First-principles data

silicon-I, substitutional gold complexed with substitutional tellurium, charge 0, spin 1/2, about Cs symmetry, nucleus: Si with 4 Si at 2.34 to 2.36 Å, 5.77 Å from the atom with the most spin, mean of 2 alike
functional: r2SCAN on HSE06 geometries
remark: the isotropic part lacks core polarization
²⁹Si Fermi contact term: -11.8 MHz
b(²⁹Si) (A∥ = a + 2b): -2.15 MHz

surface-fluorinated (1̄11)-oriented monoclinic HfO₂ (fluorine areal density 18.3 nm⁻²), surface Hf atom (bonded to 5 F and 2 O, and to Cl of the adsorbate; 1.1 Å below the adsorbate-free surface's top heavy atom) beside intact adsorbed AlCl3, coverage 0.76 per nm²
functional: r2SCAN ΔSCF on r2SCAN+rVV10 geometries
remark: its lab check passed, but had no case like this; the surface is metastable, as it has a lower form; a bond of the surface opens; less sure for a transition metal in a compound
initial-state component of the Hf 4f7/2 binding energy shift with respect to the substrate line: 1.81 eV

bare β-Si3N4(0001), etch step PF3(g) → F (on 1 Si) + PF2 (on 1 N and 1 Si) (PF3 breaking its P-F bond), 1.50 nm² cell
functional: HSE06-D3(BJ)//r2SCAN+rVV10
remark: not checked against measurements; the adsorbed state is a chemically bound adduct; the path starts from an adduct; the surface is metastable, as it has a lower form
adsorption energy of the pre-reaction complex (negative if exothermic): -1.75 eV

Ru(101̄0) with a terrace F density of 1.1 per nm², etch step *RuO2 + *F → RuO2F(g) (the Ru is an adatom, and takes F from the terrace), 0.92 nm² cell
functional: RPBE//r2SCAN+rVV10
remark: not checked against measurements; its electronic state is in doubt; r2SCAN+rVV10's magnetism here may be an artefact; the open-shell product is less sure
ΔE to the separated products: 4.83 eV
product desorption energy: 4.45 eV

a-ZrF₄, reaction Zr* + 4 F* + 2 C2H6(g) → Zr vacancy + ZrF2(C2H5)2(g) + 2 HF(g) at a top Zr atom (originally bonded to 6 F), 1.39 nm² cell
functional: ωB97M-V//r2SCAN+rVV10
remark: r2SCAN+rVV10 missed its lab check on which materials etch; one site of one small amorphous model
energy change of the overall reaction per etched atom: 7.90 eV

the transition state of the gas-phase reaction CoCp2 + Si(NH2)4 → Co(NH2)Cp + Si(NH2)3(cyclo[CHCHCHCHCH]), doublet path; second reactant: a molecular model of an amino group; surface modeled: silicon nitride
functional: ωB97X-D3(BJ)
remark: another of the model's groups binds in the highest saddle, which may lie too low
d(Co–C) of the breaking bond: 3.08 Å
MBO(Co–C) for the breaking bond: 0.06
d(Si–N) of the breaking bond: 1.80 Å
MBO(Si–N) for the breaking bond: 0.92
Co···N separation in the nascent bond: 1.99 Å
Mayer bond order (MBO) of the Co–N bond being formed: 0.56

gaseous VO(OiPr)2, name: diisopropoxooxovanadium
functional: G0W0@ωB97X-D3(BJ)//ωB97X-D3(BJ)
remark: not checked against measurements
binding energy of occupied level 19, counted from the highest, with levels of like energy grouped: 19.4 eV
binding energy of occupied level 20, counted from the highest, with levels of like energy grouped: 19.5 eV
binding energy of occupied level 21, counted from the highest, with levels of like energy grouped: 22.6 eV
binding energy of occupied level 22, counted from the highest, with levels of like energy grouped: 24.5 eV
binding energy of occupied level 23, counted from the highest, with levels of like energy grouped: 27.3 eV
binding energy of occupied level 24, counted from the highest, with levels of like energy grouped: 30.3 eV

the aqueous cleavage of the Si-N bond of Si(OH)3-NHSiH3 (a cluster model of silicon nitride) by OH⁻, no further explicit waters, etchant at 1 mol/L, associative path
functional: PBE0-D3(BJ)/SMD//B3LYP-D4
remark: this method missed its lab check; the change with temperature is unreliable; with so few waters the barrier may be far off; ωB97M-V's Si-N barriers are far below those from measured etch rates
log₁₀(k_TST/s⁻¹) per bond (80 °C, [etchant] = 1 M): 2.1

CaF2 (Fm-3m), Rh on Ca's site
functional: r2SCAN with HSE06 band edges
remark: less sure for a partly filled d or f shell; a charge may not be stable; an unsure finite-size correction; the host's gap may be too narrow
trap level Et − Ev (3−/5−): 9.39 eV
trap depth Ec − Et (3−/5−): 0.06 eV

the reaction CH3Br* → CH3* + Br* on Hf/N-terminated HfN(100)
functional: optB88-vdW//rev-vdW-DF2
remark: the same calculation in rev-vdW-DF2 missed its lab check; no saddle, as the path falls straight to the products; a reactant or product has no intact minimum
apparent barrier along the proposed path, referenced to the gas-phase reactant: -0.87 eV

θ-TaN(0001), with a full layer of NH in the places of the next N, Cl atom (in Cl3Ta; bonded to Ta; accepting an H bond from N; Cl-Ta 2.51 Å) of the adsorbed product of the step N-TaCl4* + H → N-TaCl3* + HCl (earlier: TaCl5 binds at N-H and loses Cl as HCl), coverage 1.12 per nm²
functional: PBEsol ΔSCF on r2SCAN+rVV10 geometries
remark: not checked against measurements; an idealized termination; the program warned about the relaxation's electronic state; the slab is probably too thin, so it may be 0.4 eV off; the product may have lower forms
ΔEB(Cl 2p3/2) + Φ(adsorbate-free surface), relative to the average over 5 Cl bonded to Ta in gaseous TaCl₅: -5.56 eV

HfZrO4 (Pc), La on Zr's site next to a vacancy of O, on the O site with 1 Hf + 2 Zr neighbours at a mean 2.11 Å, net spin 0 μB at charge -1 and 1 μB at charge -2
functional: HISS
remark: one charge is never the lowest (negative U); this method missed its lab check
trap level Et − Ev (−/2−): 6.00 eV
trap depth Ec − Et (−/2−): 0.50 eV

Ti₂AlC (P6₃/mmc), carbon-site zinc
functional: PBEsol on r2SCAN geometries
remark: not checked against measurements
dissolution energy of Zn with bulk Zn and diamond as reference states: 5.55 eV

wurtzite aluminum nitride (P6₃mc), aluminum-site germanium complexed with a nitrogen vacancy, net spin 0 μB at charge +2 and 1 μB at charge +1
functional: DD-r2SCAN
remark: such barriers missed their lab check, and real ones can be far lower
Marcus barrier for electron capture in charge state +2: 1.05 eV
non-radiative hole-capture barrier by Marcus theory, starting from charge state +1: 1.45 eV

amorphous InGaO_x (In/Ga = 2/1), Ga atom (bonded to 5 O; 3.58 Å from the defect) at interstitial H (charge -1; as a hydroxyl; nearest metals In at 2.6 Å, In at 2.6 Å, In at 2.8 Å, In at 2.9 Å and In at 3.3 Å)
functional: LAK on r2SCAN geometries
remark: such values missed their lab check; a learned potential made the glass; metals trap two of the electrons, and in HSE06 such forms are almost never as stable as charge +1
NQCC C_Q for Ga-71: 24.2 MHz

the reaction RuF5* → RuF4* + F* on Al-terminated RuAl(100) precovered with 11.2 F per nm², 1.07 nm² cell
functional: harmonic transition-state theory on r2SCAN+rVV10//rev-vdW-DF2
remark: the same calculation in rev-vdW-DF2 missed its lab check on clean surfaces' barriers; the surface itself rearranges; the layer rearranges into a higher form than its reference, and a lower one may exist; any barrier to entering the layer is left out
base-10 logarithm of the reaction probability per incident gas molecule at 300 °C, if not blocked by the layer: 0.0